DFT results

MoOCl4 adsorbed on (101)-oriented α-cristobalite SiO2 capped with 4.9 Cl atoms per nm² of surface (1.63 nm² cell) was studied in transition-state theory on optB88-vdW//r²SCAN+rVV10 (remark: not checked against measurements), where its lg(k_des/s⁻¹), molecular desorption, T = 150 °C equals 10.9, its lg(k_des/s⁻¹), molecular desorption, T = 250 °C equals 12.1 and its lg(k_des/s⁻¹), molecular desorption, T = 350 °C equals 12.8.

Within transition-state theory on optB88-vdW//r²SCAN+rVV10, H2 adsorbed on TiN(111), with a full layer of O in the places of the next N, and H on one O in three, carrying the product of O-H* + Ru(acac)2(CO)2 → O-Ru(acac)(CO)2* + Hacac (1.62 nm² cell) (remark: not checked against measurements; the precursor's own reaction is doubtful) is found to have a lg(k_des/s⁻¹), molecular desorption, T = 150 °C of 12.9, a lg(k_des/s⁻¹), molecular desorption, T = 250 °C of 12.9, a lg(k_des/s⁻¹), molecular desorption, T = 350 °C of 12.8 and a lg(k_des/s⁻¹), molecular desorption, T = 450 °C of 12.8.

Tris(dimethylamino)silane adsorbed on a full inhibitor layer of butanethiol (bound by BuSH → C4H9S* + ½ H2; 6.1 per nm²) on pristine Cu(111) (1.48 nm² cell) was studied in transition-state theory on optB88-vdW//r²SCAN+rVV10 (remark: not checked against measurements; with estimated vibrations), where its lg(k_des/s⁻¹), molecular desorption, T = 150 °C equals 12.0.

Within transition-state theory on optB88-vdW//r²SCAN+rVV10, methoxo(methyl)bis(methylcyclopentadienyl)hafnium adsorbed on a full inhibitor layer of butanethiol (bound by BuSH → C4H9S* + ½ H2; 6.1 per nm²) on pristine W(110) (1.48 nm² cell) (remark: not checked against measurements; with estimated vibrations) is found to have a lg(k_des/s⁻¹), molecular desorption, T = 150 °C of 11.0 and a lg(k_des/s⁻¹), molecular desorption, T = 250 °C of 12.5.

Within transition-state theory on ωB97M-V//r²SCAN+rVV10, HfI4 adsorbed on a full inhibitor layer of bis(dimethylamino)dimethylsilane (bound by SiMe2(NMe2)2 + H* → SiC4H12N* + C2H7N; 1.7 per nm²), less one molecule per cell, on amorphous HfO2 with 6.7 OH/nm² (1.19 nm² cell) (remark: not checked against measurements; one patch of a glass that a learned potential made; with estimated vibrations) is found to have a lg(k_des/s⁻¹), molecular desorption, T = 150 °C of 0.0, a lg(k_des/s⁻¹), molecular desorption, T = 250 °C of 3.6 and a lg(k_des/s⁻¹), molecular desorption, T = 350 °C of 6.0.